Computed values

ordered VCl₁.₅Br₁.₅, 2D sheet
functional: DFT-LDA
maximum local spin moment: 2.215 μ_B

GeSb2Se4 (R3m)
functional: r2SCAN meta-GGA
hole effective mass (harmonic mean over directions): 0.151 m₀

rhombohedral ordered Ge₀.₈₇₅Si₀.₁₂₅ (R3m), neutral Ge vacancy (site 3 of 7), Ge-rich limit, 32-atom supercell
functional: optB88-vdW
remark: doubtful: it includes the strain energy of another functional's geometry
E_f: 1.57 eV

rhombohedral MgGaAlO₄ (R3m), substitutional N impurity at the O site (next to 1 Ga and 3 Mg), 25% N-doped
functional: DFT-LDA
total magnetic moment per cell: 1 μ_B
maximum local spin moment: 0.913 μ_B

trigonal CrMoNb₃N₅ (P3m1), substitutional S impurity at the N site (site 3 of 5), 20% S-doped
functional: PBEsol+SOC
N(E) within ~0.4 eV of E_F: 0.560 states/eV per atom

monoclinic ordered W₀.₅Mo₀.₅SSe (Pm), 2D sheet, 1-layer
functional: GLLB-SC
electron effective mass m*: 0.39 m₀

titanium disilicide (TiSi₂), (001) slab, roughly 11 Å in thickness, outermost Ti sites occupied by Hf
functional: DFT (PBEsol)
electron work function: 3.58 eV

tetragonal Pd₂LaAs₂ (I4/mmm), (100) surface plane, 6.4 Å thick film
functional: DFT-LDA
γ_surf: 1.32 J/m2

trigonal GeSi₅ (P3m1), (112̄0) surface plane, 3.9-Å-thick slab passivated with hydrogen
functional: DFT (PBEsol)
slab thickness between the outermost non-H nuclei: 1.941 Å
minimum pair distance r_min (H atoms omitted): 2.337 Å

CrGe2Se2S (Immm)
functional: WC
N(E) within ~0.4 eV of E_F: 0.294 states/eV per atom
spin polarisation in the vicinity of the Fermi level: 95.08 %
maximum local spin moment: 3.551 μ_B

Suzuki-type VLi₆Cl₈, neutral Li vacancy, 30-atom cell, μ_i = μ_i(pure element)
functional: r2SCAN meta-GGA
E_f: 2.73 eV

orthorhombic NiPtSi₂ (Pmn2₁), neutral Ni vacancy, 32-atom cell, μ_i = μ_i(pure element)
functional: SevenNet-0 (machine-learned potential)
E_f: 1.29 eV

monoclinic Hg₃S₂Se (Cm), (010) surface plane, 19.0 Å thick film
functional: HSE06 hybrid DFT
calculated direct band gap: 0.809 eV

Li4SiCPN3 (Amm2)
functional: PET-OMat-S (machine-learned potential)
ω_max(Γ) of the simulation cell: 1941 cm-1

α-NaFeO2-type potassium bismuth sulfide, neutral interstitial Ar atom, 28-atom cell, μ_i = μ_i(pure element)
functional: r2SCAN meta-GGA
E_f: 2.25 eV

sodium hydroxide (NaOH), 2D sheet
functional: r2SCAN meta-GGA
IP: 5.33 eV